Simulation summary

## SiGe7 [P-43m]
DFT-r2SCAN results
S-wave velocity of the polycrystalline material: 3.386 km s⁻¹
Debye temperature (elastic): 394.0 K

## OsRuP4 [P21/c]
DFT-PBE results
S-wave velocity of the polycrystalline material: 4.386 km s⁻¹
Debye temperature (elastic): 584.7 K

## Sc3InGa2N6 [R3]
MACE-MPA-0 (machine-learned potential) results
S-wave velocity of the polycrystalline material: 3.161 km s⁻¹
Debye temperature (elastic): 440.0 K

## Pt6SiGe3 [C2/m]
MACE-MPA-0 (machine-learned potential) results
S-wave velocity of the polycrystalline material: 1.919 km s⁻¹
Debye temperature (elastic): 255.1 K

## Hf3ZrN4 [Pm-3m]
PET-OMat-S (machine-learned potential) results
S-wave velocity of the polycrystalline material: 3.336 km s⁻¹
Debye temperature (elastic): 486.1 K

## Hg4TeSe3 [P-43m]
PET-MAD-S 1.6+D3(BJ) (machine-learned potential) results
S-wave velocity of the polycrystalline material: 1.221 km s⁻¹
Debye temperature (elastic): 131.2 K

## Mg2Hg2SeS3 [Fmm2]
PET-OMat-S+D3(BJ) (machine-learned potential) results
S-wave velocity of the polycrystalline material: 1.676 km s⁻¹
Debye temperature (elastic): 193.0 K

## SnGeCSi5 [Amm2]
PET-OMat-S (machine-learned potential) results
S-wave velocity of the polycrystalline material: 2.717 km s⁻¹
Debye temperature (elastic): 343.4 K